{"formula": "C10H12ClNO2", "sg": "P-1", "xc": "HSE06", "calculated band gap [eV]": 4.15}